Simulation summary

isolated neutral Co–Ge atom pair, lowest electronic state found, head-on collision, by centre-of-mass energy by scalar-relativistic Hartree-Fock (remark: not checked against measurements) => minimum internuclear distance at a collision energy of 1 eV 1.966 Å, minimum internuclear distance at a collision energy of 3 eV 1.801 Å, minimum internuclear distance at a collision energy of 10 eV 1.544 Å, minimum internuclear distance at a collision energy of 30 eV 1.271 Å, minimum internuclear distance at a collision energy of 100 eV 1.003 Å, minimum internuclear distance at a collision energy of 300 eV 0.778 Å
isolated neutral Ni–Cs atom pair, lowest electronic state found, head-on collision, by centre-of-mass energy by scalar-relativistic MP2 (remark: not checked against measurements; far from CCSD(T), as second order isn't enough) => minimum internuclear distance at a collision energy of 3 eV 1.647 Å, minimum internuclear distance at a collision energy of 10 eV 1.536 Å
isolated neutral He–Co atom pair, lowest electronic state found, head-on collision, by centre-of-mass energy by scalar-relativistic ωB97M-V (remark: not checked against measurements) => minimum internuclear distance at a collision energy of 1 eV 1.685 Å, minimum internuclear distance at a collision energy of 3 eV 1.231 Å, minimum internuclear distance at a collision energy of 10 eV 0.970 Å, minimum internuclear distance at a collision energy of 30 eV 0.756 Å, minimum internuclear distance at a collision energy of 100 eV 0.530 Å, minimum internuclear distance at a collision energy of 300 eV 0.3624 Å
an isolated pair of neutral B and Si atoms, lowest electronic state found, head-on collision, by centre-of-mass energy by scalar-relativistic LDA (remark: not checked against measurements) => minimum internuclear distance at a collision energy of 1000 eV 0.2675 Å, minimum internuclear distance at a collision energy of 3000 eV 0.1446 Å
isolated neutral W–Pb atom pair, lowest electronic state found, head-on collision, by centre-of-mass energy by scalar-relativistic CCSD(T) (remark: not checked against measurements; lacks spin-orbit coupling, which matters here; less sure, as one determinant describes the pair poorly) => minimum internuclear distance at a collision energy of 1 eV 2.108 Å, minimum internuclear distance at a collision energy of 3 eV 2.012 Å, minimum internuclear distance at a collision energy of 10 eV 1.821 Å
isolated neutral In–Os atom pair, lowest electronic state found, head-on collision, by centre-of-mass energy by scalar-relativistic LDA (remark: not checked against measurements; lacks spin-orbit coupling, which matters here) => minimum internuclear distance at a collision energy of 1 eV 1.947 Å, minimum internuclear distance at a collision energy of 3 eV 1.877 Å, minimum internuclear distance at a collision energy of 10 eV 1.718 Å, minimum internuclear distance at a collision energy of 30 eV 1.501 Å, minimum internuclear distance at a collision energy of 100 eV 1.231 Å
an isolated pair of neutral Si and Sn atoms, lowest electronic state found, head-on collision, by centre-of-mass energy by scalar-relativistic PBE0 (remark: not checked against measurements) => minimum internuclear distance at a collision energy of 1 eV 1.850 Å, minimum internuclear distance at a collision energy of 3 eV 1.751 Å, minimum internuclear distance at a collision energy of 10 eV 1.554 Å, minimum internuclear distance at a collision energy of 30 eV 1.308 Å, minimum internuclear distance at a collision energy of 100 eV 1.022 Å, minimum internuclear distance at a collision energy of 300 eV 0.791 Å
isolated neutral Rb–Te atom pair, lowest electronic state found, head-on collision, by centre-of-mass energy by scalar-relativistic r2SCAN (remark: not checked against measurements) => minimum internuclear distance at a collision energy of 1 eV 2.281 Å, minimum internuclear distance at a collision energy of 3 eV 2.139 Å, minimum internuclear distance at a collision energy of 10 eV 1.874 Å, minimum internuclear distance at a collision energy of 30 eV 1.571 Å, minimum internuclear distance at a collision energy of 100 eV 1.239 Å, minimum internuclear distance at a collision energy of 300 eV 0.951 Å
isolated neutral Br–Pd atom pair, lowest electronic state found, head-on collision, by centre-of-mass energy by scalar-relativistic r2SCAN (remark: not checked against measurements) => minimum internuclear distance at a collision energy of 1000 eV 0.649 Å, minimum internuclear distance at a collision energy of 3000 eV 0.4646 Å
isolated neutral H–La atom pair, lowest electronic state found, head-on collision, by centre-of-mass energy by scalar-relativistic CCSD(T) (remark: not checked against measurements; less sure, as one determinant describes the pair poorly) => minimum internuclear distance at a collision energy of 3000 eV 0.116 Å
isolated neutral Al–Tl atom pair, lowest electronic state found, head-on collision, by centre-of-mass energy by scalar-relativistic LDA (remark: not checked against measurements) => minimum internuclear distance at a collision energy of 300 eV 0.818 Å, minimum internuclear distance at a collision energy of 1000 eV 0.574 Å, minimum internuclear distance at a collision energy of 3000 eV 0.3992 Å
isolated neutral Al–S atom pair, lowest electronic state found, head-on collision, by centre-of-mass energy by scalar-relativistic CCSD(T) (remark: not checked against measurements) => minimum internuclear distance at a collision energy of 1 eV 1.560 Å, minimum internuclear distance at a collision energy of 3 eV 1.502 Å, minimum internuclear distance at a collision energy of 10 eV 1.366 Å, minimum internuclear distance at a collision energy of 30 eV 1.156 Å, minimum internuclear distance at a collision energy of 100 eV 0.850 Å, minimum internuclear distance at a collision energy of 300 eV 0.612 Å
isolated neutral Sb–Hg atom pair, lowest electronic state found, head-on collision, by centre-of-mass energy by scalar-relativistic r2SCAN (remark: not checked against measurements) => minimum internuclear distance at a collision energy of 1 eV 2.330 Å, minimum internuclear distance at a collision energy of 3 eV 2.092 Å, minimum internuclear distance at a collision energy of 10 eV 1.823 Å, minimum internuclear distance at a collision energy of 30 eV 1.568 Å, minimum internuclear distance at a collision energy of 100 eV 1.286 Å, minimum internuclear distance at a collision energy of 300 eV 1.033 Å
an isolated pair of neutral Ca and Hg atoms, lowest electronic state found, head-on collision, by centre-of-mass energy by scalar-relativistic LDA (remark: not checked against measurements) => minimum internuclear distance at a collision energy of 1 eV 2.382 Å, minimum internuclear distance at a collision energy of 3 eV 2.105 Å, minimum internuclear distance at a collision energy of 10 eV 1.745 Å, minimum internuclear distance at a collision energy of 30 eV 1.432 Å, minimum internuclear distance at a collision energy of 100 eV 1.123 Å, minimum internuclear distance at a collision energy of 300 eV 0.871 Å
an isolated pair of neutral La and Os atoms, lowest electronic state found, head-on collision, by centre-of-mass energy by scalar-relativistic LDA (remark: not checked against measurements; lacks spin-orbit coupling, which matters here) => minimum internuclear distance at a collision energy of 1 eV 1.680 Å, minimum internuclear distance at a collision energy of 3 eV 1.650 Å, minimum internuclear distance at a collision energy of 10 eV 1.568 Å, minimum internuclear distance at a collision energy of 30 eV 1.431 Å, minimum internuclear distance at a collision energy of 100 eV 1.221 Å, minimum internuclear distance at a collision energy of 300 eV 1.005 Å
an isolated pair of neutral Sn and Ta atoms, lowest electronic state found, head-on collision, by centre-of-mass energy by scalar-relativistic Hartree-Fock (remark: not checked against measurements; lacks spin-orbit coupling, which matters here) => minimum internuclear distance at a collision energy of 1 eV 2.249 Å, minimum internuclear distance at a collision energy of 3 eV 2.107 Å, minimum internuclear distance at a collision energy of 10 eV 1.838 Å, minimum internuclear distance at a collision energy of 30 eV 1.560 Å, minimum internuclear distance at a collision energy of 100 eV 1.251 Å